Simulation summary

When anatase TiO2 with 2 Zn for Ti and 4 Sb for Ti in 12 formula units (lowest arrangement found, stress-free, space group Cc) is calculated with r²SCAN+rVV10 (remark: not checked against measurements), the share of O in the valence band edge is 0.83, the share of Zn in the valence band edge is 0.13, the share of Ti in the conduction band edge is 0.89 and the share of O in the conduction band edge is 0.10.

When perovskite-type BaTiO3 in which yttrium replaces 2 of the barium atoms and aluminum replaces 2 of the titanium atoms in 8 formula units (one quasi-random cell, stress-free, space group Cm) is calculated with r²SCAN+rVV10 (remark: not checked against measurements), the share of O in the valence band edge is 0.98, the share of Ti in the conduction band edge is 0.89 and the share of O in the conduction band edge is 0.07.